Calculated properties

crystal	symmetry	case	theory	remark	result
ZrPtS3Se	P3m1	neutral Zr-on-Pt antisite, 24-atom cell	HSE06+D3	-	calculated largest E_g near the Fermi energy 1.081 eV; calculated electronic gap between occupied and empty levels 1.081 eV
In3Ga5P2As6	P1	Mg substituting for In (site 3 of 3), 1 in 6	DFT-LDA	doubtful: it includes the strain energy of another functional's geometry	substitution energy E_sub -0.02 eV
orthorhombic NiGe	Pnma	-	DFT-LDA	-	DOS within ~0.4 eV of E_F 0.326 states/eV per atom
Pt₃S₂Te₄	-	sheet	HSE06 hybrid DFT	-	conduction band minimum below the vacuum level 4.16 eV
ZrTa₂Ir₉	P4/mmm	neutral vacancy on the iridium sublattice (site 4 of 4), supercell of 24 atoms	BEEF-vdW	-	DOS within ~0.4 eV of E_F 0.645 states/eV per atom
Ga₇AlN₅P₃	Pm	neutral vacancy on the gallium sublattice (site 1 of 7), supercell of 32 atoms	r2SCAN meta-GGA	doubtful: the moment doesn't fit the electron count, so bands are partly filled on this k-mesh	total magnetization of the cell 0.880 Bohr magnetons; max. atomic spin moment m_s 0.389 Bohr magnetons
NbNi	P4/mmm	(101) surface, 13.2 Å film	BEEF-vdW	-	surface energy γ 2.25 J/m²
nickel metavanadate (NiV₂O₆)	Amm2	(010) surface, 5.3-Å-thick slab	DFT (PBEsol)	-	conduction band minimum below the vacuum level 6.80 eV
La2MnIr3	R-3m	neutral Ir vacancy, 24-atom cell, from the pure elements	DFT (PBEsol)	-	E_form 2.44 eV
RhSn	P63/mmc	-	OFR2	-	DOS within ~0.2 eV of E_F 0.381 states/eV per atom; Fermi-surface average of v_F 7.832 10⁵ m/s
Nb2V3Fe	R-3m	Zn substituting for Fe, 1 in 4	DFT-LDA	-	DOS within ~0.4 eV of E_F 1.050 states/eV per atom
CaYAgAl	F4̄3m	-	HSE06 hybrid DFT	-	DOS within ~0.2 eV of E_F 0.430 states/eV per atom; Fermi-surface average of v_F 6.760 10⁵ m/s